Calculated properties

A Ga atom (neighbours O at 1.82, 1.84 and 1.90 Å; H at 1.56 Å; nearest metal Zn at 3.09 Å; 1.56 Å from the defect) at interstitial H (charge -1; as H on metal; nearest metals Ga at 1.6 Å, Zn at 3.1 Å, Zn at 3.2 Å, Ga at 3.2 Å and Zn at 3.3 Å) in low-density amorphous InGaZnO4 (5.24 g/cm³) was studied in r²SCAN (remark: not checked against measurements; a learned potential made the glass; usually not the lowest form at this charge; without the cell's charged background, about 0.2 eV higher per unit of positive charge; with the core hole its sign may differ), where its initial-state Ga 1s binding-energy shift (relative to its element's mean in the defect-free film) equals -0.54 eV and its initial-state Ga 1s binding-energy shift (relative to the same atom without the defect) equals -0.36 eV.
A Ga atom (bonded to 4 O; 2.54 Å from the defect) at an O vacancy holding two H (charge +2; as one H on metal and a hydroxyl; the missing O was bonded to 3 Ga; nearest metals Ga at 1.8 Å, Ga at 1.9 Å, Ga at 2.4 Å, Ga at 3.1 Å and Ga at 3.5 Å) in non-crystalline Ga2O3 was studied in r²SCAN (remark: not checked against measurements; a learned potential made the glass; without the cell's charged background, about 0.2 eV higher per unit of positive charge; with the core hole its sign may differ), where its initial-state Ga 1s binding-energy shift (relative to its element's mean in the defect-free film) equals 0.61 eV and its initial-state Ga 1s binding-energy shift (relative to the same atom without the defect) equals 0.27 eV.
A Ga atom (bonded to 4 O; 3.30 Å from the defect) at an O vacancy (charge 0; the missing O was bonded to 3 Ga; nearest metals Ga at 1.5 Å, Ga at 1.7 Å, Ga at 2.5 Å, In at 3.0 Å and Ga at 3.3 Å) in amorphous indium-gallium oxide (1:1 In:Ga) was studied in r²SCAN (remark: not checked against measurements; a learned potential made the glass; with the core hole its sign may differ), where its initial-state Ga 1s binding-energy shift (relative to its element's mean in the defect-free film) equals -0.11 eV and its initial-state Ga 1s binding-energy shift (relative to the same atom without the defect) equals -0.12 eV.
Within r²SCAN, a Ga atom (bonded to 4 O; to 5 O without the defect; 3.27 Å from the defect) at an O vacancy holding two H (charge 0; as two H on metals; the missing O was bonded to 1 In and 2 Ga; nearest metals Ga at 1.9 Å, In at 2.4 Å, In at 3.1 Å, Ga at 3.3 Å and Ga at 3.4 Å) in amorphous indium-gallium oxide (1:2 In:Ga) (remark: not checked against measurements; a learned potential made the glass; includes a lasting rearrangement of the glass; with the core hole its sign may differ) is found to have an initial-state Ga 1s binding-energy shift (relative to its element's mean in the defect-free film) of 0.04 eV and an initial-state Ga 1s binding-energy shift (relative to the same atom without the defect) of -0.07 eV.
A Ga atom (bonded to 4 O; 3.44 Å from the defect) at an O vacancy holding one H (charge +1; as H on metal; the missing O was bonded to 2 Ga and 1 Zn; nearest metals Zn at 1.9 Å, Ga at 1.9 Å, Ga at 1.9 Å, Ga at 3.2 Å and Ga at 3.4 Å) in a-In–Ga–Zn–O with cation ratio In:Ga:Zn = 1:1:4 was studied in r²SCAN (remark: not checked against measurements; a learned potential made the glass; without the cell's charged background, about 0.2 eV higher per unit of positive charge; with the core hole its sign may differ), where its initial-state Ga 1s binding-energy shift (relative to its element's mean in the defect-free film) equals 0.38 eV and its initial-state Ga 1s binding-energy shift (relative to the same atom without the defect) equals 0.04 eV.
Within r²SCAN, a Ga atom (bonded to 5 O; to 6 O without the defect; 2.80 Å from the defect) at interstitial H (charge -1; as a hydroxyl; nearest metals Ga at 2.4 Å, Ga at 2.7 Å, In at 2.7 Å, Ga at 2.8 Å and Ga at 3.1 Å) in a-In–Ga–Zn–O with cation ratio In:Ga:Zn = 2:1:1 (remark: not checked against measurements; a learned potential made the glass; the structure isn't a minimum in HSE06; it may ionize in a larger cell; metals trap two of the electrons, and in HSE06 such forms are almost never as stable as charge +1; without the cell's charged background, about 0.2 eV higher per unit of positive charge; with the core hole its sign may differ) is found to have an initial-state Ga 1s binding-energy shift (relative to its element's mean in the defect-free film) of 0.11 eV and an initial-state Ga 1s binding-energy shift (relative to the same atom without the defect) of 0.05 eV.
A Ga atom (bonded to 4 O; to 5 O without the defect; 2.64 Å from the defect) at an O vacancy holding two H (charge +2; as one H on metal and a hydroxyl; the missing O was bonded to 2 Ga and 2 Zn; nearest metals Ga at 1.8 Å, Zn at 2.2 Å, Ga at 2.3 Å, Zn at 2.5 Å and Ga at 3.2 Å) in amorphous gallium-zinc oxide (5:1 Ga:Zn) was studied in r²SCAN (remark: not checked against measurements; a learned potential made the glass; without the cell's charged background, about 0.2 eV higher per unit of positive charge; with the core hole its sign may differ), where its initial-state Ga 1s binding-energy shift (relative to its element's mean in the defect-free film) equals -0.07 eV and its initial-state Ga 1s binding-energy shift (relative to the same atom without the defect) equals 0.32 eV.